First-principles data

Formula  Functional  Result
Si diffusion step at the rough interface of SiO2 on (001)-oriented silicon (O-Si⁴⁺-O route around site 22, Si-O-Si bridges at 145° and 130°)  r²SCAN (VASP, on a learned potential's structure, cutoff ev: 700)  formation energy E_f relative to the atom in bulk crystalline Si 4.75 eV
Se dopant occupying Si site 1 in layer 4 of an amorphous Ti0.33(Si,Ge)0.67 contact to Si0.5Ge0.5 (1 Ge and 3 Si nearest neighbors, sample 4)  r²SCAN (VASP, unrelaxed, k points: 4)  segregation energy relative to the bulk -0.44 eV; Φ_Bn shift -0.452 eV